## initially bare RuAl(110), after adsorbing 1.0 Br per nm², 1.00 nm² cell
rev-vdW-DF2//r2SCAN+rVV10 results
remark: r2SCAN+rVV10 missed its lab check on level shifts; r2SCAN+rVV10's magnetism here may be an artefact
φ: 4.98 eV
Δφ vs. the unmodified surface: 0.05 eV